Simulation summary

Task: estimate the B3PW91 result for MoW3O12 (space group P4) (remark: doubtful: it includes the strain energy of another functional's geometry).
Answer: energy of mixing from WO3 and MoO3 in the P4/ncc structure 4.141 meV/atom

Task: estimate the r2SCAN result for ordered Mo0.5W0.5O3 (space group P4/n) (remark: doubtful: the cell and its end members may not have kept one structure).
Answer: energy of mixing from WO3 and MoO3 in the P4/ncc structure 4.904 meV/atom